Task: estimate the rev-vdW-DF2 result for the band of the O-H stretch of weakly hydrogen-bonded OH bonded to Si (one mode per cell) at the reacting site before the step O-H* + O-MoCl4* → (O)2MoCl3* + HCl (earlier: MoCl5 binds at O-H and loses Cl as HCl) on amorphous SiO₂ with 4.1 OH/nm² (supercell cross-section 1.5 nm²) (remark: such values missed their lab check in r2SCAN+rVV10; one small patch, and a learned potential made the glass).
Answer: harmonic wavenumber 3618 cm^-1